Computed values

Within DD-r2SCAN, S substituting for O (SO) in monoclinic ZrO₂ (3-fold Zr-coordinated O site, mean distance 2.09 Å, total magnetic moment 0 μB for q = +6 and 1 μB for q = +5, metastable configuration for q = +6) (remark: it has rearranged away from the named sites; one charge is never the lowest (negative U); an unsure charge correction) is found to have a (6+/5+) level relative to the valence band maximum of 2.44 eV and a (6+/5+) level's depth below the conduction band minimum of 3.57 eV. Within ωB97M(2)//PBE0-D3(BJ), the gas-phase reaction In(vinyl)3 → InH(vinyl)2 + C2H2 (remark: not checked against measurements) is found to have a ΔH_rxn at 298 K of 153.1 kJ mol⁻¹. A Si atom (in C3H9Si; bonded to 3 C, and to O of the surface) of the adsorbed product of the step O-H* + SiMe3(NMe2) → O-SiMe3* + HNMe2 on (2×1)-reconstructed Ge(100) surface with one Ge–OH and one Ge–H per dimer, all Ge–OH on the same side of the row (surface concentration Γ = 0.78 nm⁻²) was studied in r2SCAN ΔSCF on r2SCAN+rVV10 geometries (remark: not checked against measurements; the product may have lower forms), where its Si 2p3/2 CLS (reference: Si bonded to N and 3 C in SiMe3(NMe2) vapor) equals -0.71 eV, its initial-state part of the Si 2p3/2 shift (relative to Si bonded to N and 3 C in gaseous SiMe3(NMe2)) equals 0.52 eV and its final-state (screening) part of the Si 2p3/2 shift (relative to Si bonded to N and 3 C in gaseous SiMe3(NMe2)) equals -1.23 eV. Within r2SCAN+rVV10, an unsupported (110) nanosheet comprising 8 cationic layers of m-Hf₀.₅Zr₀.₅O₂ (P21/c) (Hf and Zr ordered on alternate planes, bare slab with its in-plane cell relaxed, areas taken before relaxation) (remark: not checked against measurements) is found to have a mean d(M–O_2c) at the surface of 1.99 angstrom, an average Bader charge of surface O_2c of -1.25 e, a mean d(M–O_3c) at the surface of 2.11 angstrom and an average Bader charge of surface O_3c of -1.31 e. Within optB88-vdW//r2SCAN+rVV10, HfCl4 adsorbed on a full inhibitor layer of N,N-dimethylaniline (bound by PhNMe2 → C8H10N* + ½ H2; 1.9 per nm²), less one molecule per cell, on Ru (0001), bare (A = 1.57 nm² per cell) (remark: not checked against measurements) is found to have an E_ads of the molecule (negative = bound) of -2.83 eV. Ga-vacancy-assisted migration of Ga-site Zn in GaN (path: the lowest for long-range travel within one plane, charge -4) was studied in r²SCAN (remark: the pair may not be bound; a rival form or path lies close; not checked against measurements), where its migration volume ΔVm = ∂Em/∂P equals -2.4 Å^3, its rate of change of the diffusion barrier with equibiaxial tensile strain in the (001) plane equals 60 meV/%, its minimum strain derivative of the migration barrier over orientations, uniaxial stress along [100] (tensile strain positive) equals -46 meV/% and its largest (most positive) strain coefficient of the migration energy among orientations, under uniaxial tension along [100] equals 123 meV/%. the aqueous reaction Hf(OH)₃-OSi(OH)₃ + F⁻ (Hf–O cleavage, Hf silicate cluster model) (3 added explicit waters, c(etchant) = 1 mol/L, via initial addition of the new group to the metal) was studied in ωB97M-V/SMD//B3LYP-D4 (remark: this method missed its lab check; the metal has fewer neighbors than in many solids, so may react far more easily than its film; the metal may hold too few waters; ωB97M-V's barriers on metals are below measured ones; forms with a further bridge, which can be much lower, were left out), where its effective activation Gibbs energy at 25 °C (maximum rise above the lowest preceding minimum, reactants included) equals 54.0 kJ mol⁻¹ and its common logarithm of the transition-state theory (TST) rate per bond per second in 1 molar etchant at 25 °C equals 3.3. Within ωB97X-D3(BJ), gaseous Rh(dmae)2 (name: bis(2-dimethylaminoethoxo)rhodium) is found to have a zero-point energy correction of 7.995 eV. Within r2SCAN-D4//ωB97X-D3(BJ), the gas-phase ion-pair formation e⁻ + BCl3(NHMe2) → BCl3⁻ + HNMe2⁺ + e⁻ (remark: not checked against measurements) is found to have an Eth (thermochemical, 0 K) of 8.58 eV. Within r2SCAN+rVV10, Yb-doped zinc-blende GaN (8.33% of cations replaced) (0 GPa, Ga₄₄Yb₄N₄₈ quasirandom supercell, single configuration) (remark: not checked against measurements) is found to have a total energy relative to the wurtzite structure of 24.7 meV per formula unit. Within RPBE//rev-vdW-DF2, an N,N'-dimethylacetamidinate adlayer on the (111) surface of rhodium (1.01 nm² cell, Me-amd: N,N'-dimethylacetamidinate) (remark: not checked against measurements) is found to have a ΔEf per adsorbate at θ = 1.0 nm⁻² (ref. CH₄(g), NH₃(g), H₂(g)) of 5.14 eV, a ΔEf per adsorbate at θ = 2.0 nm⁻² (ref. CH₄(g), NH₃(g), H₂(g)) of 5.27 eV, a ΔEf per adsorbate at θ = 3.0 nm⁻² (ref. CH₄(g), NH₃(g), H₂(g)) of 5.70 eV and a ΔEf per adsorbate at θ = 4.0 nm⁻² (ref. CH₄(g), NH₃(g), H₂(g)) of 6.49 eV. Within ωB97M-V//ωB97X-D3(BJ), gaseous TaFCl2⁻ (anion of: dichlorofluorotantalum) is found to have a ground-state multiplicity of 2.